Computed values

hydrogen interstitial in low-density a-InGaZnO4 with a density of 4.75 g cm⁻³, -1 charge state, OH with O bonded to Zn×2 (2.00/2.04 Å), d(H···O) = 2.8 Å to the next O / r²SCAN (remark: a learned potential made the glass; this method's wavenumbers just missed their lab check) / O-H stretching mode frequency (harmonic): 3712 cm-1 / d(O–H): 0.968 Å / Bader charge of the hydrogen atom: 0.57 e